{"formula": "gas-phase reaction EtCpH → cyclo[C(CH2)CH2CHCHCH] + CH3", "case": "EtCpH: 1-ethylcyclopentadiene", "xc": "ωB97M(2)//PBE0-D3(BJ)", "ΔH_298K of reaction [kJ/mol]": 299.3}
{"formula": "amorphous HfO₂ surface with an OH density of 6.7 nm⁻²", "case": "reaction C3H9OSi* + H* → C3H10OSi at a full inhibitor layer of methoxytrimethylsilane (bound by SiMe3(OMe) + H* → SiC3H9* + CH4O; 2.5 per nm²), surface cell area 1.19 nm²", "xc": "transition-state theory on HSE06-D3(BJ)//r²SCAN+rVV10", "remark": "r2SCAN+rVV10 missed its lab check on layers' densities and losses; one patch of a glass that a learned potential made", "Arrhenius E_a of the forward reaction at 250 °C [eV]": 0.70, "decadic logarithm of the rate constant for the forward step in s⁻¹ at 250 °C": 5.7, "Arrhenius activation energy of the gaseous product's desorption step, 250 °C [eV]": 1.45, "log10 of the desorption rate constant of the gaseous product in s⁻¹ at 250 °C": 4.4}
{"formula": "amorphous InGaZnO₄", "case": "O atom (bonded to 2 In, 1 Ga and 1 Zn; 3.18 Å from the defect) at an O vacancy (charge +2; the missing O was bonded to 1 In, 1 Ga and 1 Zn; nearest metals In at 2.1 Å, Ga at 2.3 Å, Zn at 2.4 Å, In at 3.0 Å and In at 3.4 Å)", "xc": "r²SCAN", "remark": "not checked against measurements; a learned potential made the glass; without the cell's charged background, about 0.2 eV higher per unit of positive charge; with the core hole its sign may differ", "initial-state ΔBE(O 1s) vs. the O mean in the defect-free film [eV]": 0.87, "O 1s binding energy shift in the initial-state approximation, relative to the same atom without the defect [eV]": 0.32}
{"formula": "β-Ga₂O₃", "sg": "C2/m", "case": "Te(O) defect, at the O site with 4 Ga neighbors (average distance 2.01 Å), spin moment 0 μB in the +6 charge state and 1 μB in the +5 charge state, with the +5 charge state in a metastable structure", "xc": "HISS", "remark": "it has rearranged away from the named sites; the same atoms are lower as another defect; one charge is never the lowest (negative U); an unsure charge correction; such values missed their lab check", "structural relaxation energy of the q = +6 state from the atomic positions of the q = +5 state [eV]": 2.16}
{"formula": "gas-phase dissociation HfCp2Me2 → HfCp2Me + CH3", "xc": "PBE0-D3(BJ)//ωB97X-D3(BJ)", "remark": "not checked against measurements", "bond cleavage energy at 0 K [eV]": 2.80}
{"formula": "Si(100)-(2×1):H,OH with one of each on every dimer and all OH along the same edge of the row", "case": "C atom (in C5H8O2; bonded to 2 C and O) of reacted acetylacetone (enol) (inserted into a surface Si-Si bond), surface coverage 0.85 nm⁻²", "xc": "PBEsol ΔSCF on r²SCAN+rVV10 geometries", "remark": "other products may be lower", "C 1s BE (vs. E_vac of the adsorbate-free surface, one-point calibration to experiment) [eV]": 290.66}
{"formula": "aqueous [Ru(NO3)(OH)(H2O)4]⁺", "case": "octahedral, doublet, ligand bound by 1 O; ligand, in any protonation state: nitrate", "xc": "ωB97M-V/SMD//B3LYP-D4 with no outer waters", "remark": "a structure keeps a stray imaginary mode", "Ru–ligand Wiberg bond order (O donor)": 0.31, "WBO(Ru–OH)": 0.78, "minimum ruthenium–water Wiberg bond index": 0.31, "highest Wiberg bond index (WBI) between Ru and a coordinated water molecule": 0.36}
{"formula": "gas-phase reaction SiH2(C2H4) → SiH2 + C2H4", "xc": "a collision-limit estimate on ωB97M-V//PBE0-D3(BJ)", "remark": "not checked against measurements", "upper limit of log10 k∞ (k∞ in s⁻¹) at 200 °C": -2.7, "upper limit of log10 k∞ (k∞ in s⁻¹) at 300 °C": 0.9, "upper limit of log10 k∞ (k∞ in s⁻¹) at 400 °C": 3.4}